DFT results

a Sn1 V8(101) slab [I4/mmm] (8.6 Å thick film) was studied in LDA, where its density of states within about 0.2 eV of the Fermi level equals 1.179 states/eV per atom.

O substituting for N (next to 5 In and 1 Sc) in ScInN2 [Pmma] (1 in 16) was studied in HSE06, where its calculated widest gap near the Fermi level equals 1.917 eV and its calculated gap between filled and empty levels equals 0.000 eV.

Within LDA, a Ca1 Ir1 Ru1 Si2(100) slab [I-4m2] (8.2 Å thick film) is found to have a work function of 4.53 eV.

Within r2SCAN, an iron substitutional on palladium (Fe_{Pd}) in H4 Na2 Pd1 [I4/mmm] (1 of 4 replaced) (remark: doubtful) is found to have a substitution energy of 2.04 eV.